Crystal; Symmetry; System; Functional; Remark; Computed band gap [eV]; expt.
ludlockite As₁₀Fe₄O₂₂Pb; -; under biaxial strain of -0.5% in the (001) plane; HISS; not the ground state; 3.21; -
AsGa₄In₃P₆; No. 8; under biaxial strain of -0.75% in the (100) plane; HSE06 hybrid DFT; -; 1.84; -
CoIn₄La; No. 63; -; r2SCAN meta-GGA; -; 0.00; -
ordered ScTa₀.₅Nb₀.₅O₄; No. 3; -; DFT (PBEsol); -; 3.69; -
Hf₄MnRh₃; No. 123; [110] axis strained by +2.4%, remaining dimensions unchanged; r2SCAN-L; -; 0.00; -
C₆H₈N₂O₂; No. 14; -; HSE06+D3(BJ); -; 3.25; -
Ni₂PdPt₂Ru; No. 107; -; HSE06 hybrid DFT; -; 0.00; -
C₆H₁₄Se₅; No. 5; P = 3 GPa; r2SCAN+D3(BJ); -; 3.00; -
La2HfRh4Ge3; P-4m2; +2% biaxial strain in the (100) plane, other dimensions held; r2SCAN meta-GGA; -; 0.00; -
GaMnNi₆; No. 123; -; WC; -; 0.00; -
AlIn₃N₆Sc₂; No. 156; under biaxial strain of +3.6% in the (0001) plane; DFT (PBEsol); -; 1.08; -
Al₄Cu₂NbW; No. 5; -; r2SCAN meta-GGA; -; 0.00; -
CdPb₂S₄Sn; No. 160; constrained to the Pb₂CdSnSe₄ lattice; HSE06 hybrid DFT; -; 1.53; -
oxalonitrile; No. 61; (001) in-plane biaxial strain of +2%, no out-of-plane cell relaxation; HSEsol; -; 6.26; -
cobalt digermanide; No. 136; under biaxial strain of +3% in the (001) plane; HSE06 hybrid DFT; -; 0.00; unstrained CoGe2 (phase not stated): band gap = 0 eV (metallic, no gap)
CoMnNi₈Pd₂; No. 107; -; HSE06 hybrid DFT; -; 0.00; -
O₆SnV₂; No. 162; ferromagnetic (112̄0) planes stacked antiferromagnetically; HSE06 hybrid DFT; -; 1.45; -
C₈H₁₈N₂Te₄; No. 12; -; TASK; -; 1.30; -
Ga2Al3PAs4; Imm2; -; TASK; -; 2.24; -
HfPbS₃; No. 148; +1.5% [112̄0]/[0001] shear strain; HSE06 hybrid DFT; -; 1.83; -
cubic perovskite lithium metatantalate; -; -; mBJ+SOC; -; 3.58; LiTaO3 (R3c): band gap = 4.8 eV
PtNi8; I4/mmm; -; DFT-LDA; -; 0.00; -
C₈MoNb₄Si₃; No. 156; under biaxial strain of +1.6% in the (0001) plane; SOGGA; -; 0.00; -
barium zinc oxide; No. 152; under biaxial strain of -2.4% in the (101̄0) plane; DSH; -; 5.25; -
AgBrOPb; No. 129; P = 3 GPa; DD-RSH-CAM; -; 2.13; -
Sn4Se3SC4N4F4; Pm; +0.75% biaxial strain in the (001) plane; B3PW91; -; 3.69; -
Cu3Se2; R32; at 16 GPa; DFT (PBEsol); -; 0.00; -
SrZnF4; I41/a; -; HSE06 hybrid DFT; -; 7.57; -
TiMoSiC3; P3m1; -; HSE06 hybrid DFT; -; 0.00; -
In5Ga2AsSb6; R3m; -; HSE06 hybrid DFT; -; 0.00; -
SnAu2H8; P-1; +0.8% uniaxial strain along [100]; DFT-LDA; -; 0.00; -
CsLaSeTe; No. 160; -; DSH; -; 2.94; -